First-principles data

## Be5Hf (space group P6/mmm)
vdW-DF-cx results
remark: doubtful: the result may have an error that comes from the set-up or the analysis
C44: 210.7 GPa
Voigt-Reuss-Hill Poisson ratio ν_VRH: 0.236
longitudinal wave speed cL in a polycrystal: 7.464 km s⁻¹
speed of sound (shear waves, polycrystal): 4.386 km s⁻¹
Debye temperature from elastic constants: 667.5 K